Crystal, System, Theory, Remark, Result
amorphous Zn2SiO4, "reaction Zn-O + HF → Zn-F + H-O of one molecule with one Zn-O bond, at one 2.01 Å bond picked for a low transition state, with the attacked Zn bonded to 4 O, and the leaving O to 1 Si and 3 Zn at angles of 106°, 112° and 113° to the bond", rev-vdW-DF2 on r²SCAN+rVV10 geometries, the same calculation in r2SCAN+rVV10 missed its lab check on reaction energies; a learned potential made the glass; other bonds change too; the search is unsure in glasses with a metal; the molecule falls apart with no barrier; includes a lasting rearrangement of the glass, "reaction energy (from the free gas and the empty glass, negative if favourable) -0.67 eV"
bare Co(0001) surface, "reaction WF4* → WF3* + F* (further dissociation; following WF6 → WF5* + F* and then WF5* → WF4* + F*; the grafted W is bonded to five Co of the surface), 0.84 nm² simulation cell", RPBE//r²SCAN+rVV10, not checked against measurements, "reaction energy 0.95 eV; reaction energy (to the product, at the best site found) 0.91 eV"